Computed values

[r2SCAN] zinc-blende GaAs (F-43m), Be on Ga's site next to N on As's site, charge -1 (remark: such values missed their lab check; one k-point can split like atoms by about 0.3 eV): ΔE_B(As 3d) relative to the perfect crystal (initial state, mean of 3 atoms 3.0 Å from the defect centre) = -0.51 eV, ΔE_B(As 3d) relative to the perfect crystal (initial state, mean of 6 atoms 4.0 Å from the defect centre) = -0.22 eV, ΔE_B(As 3d) relative to the perfect crystal (initial state, mean of 2 atoms 4.7 Å from the defect centre) = -0.17 eV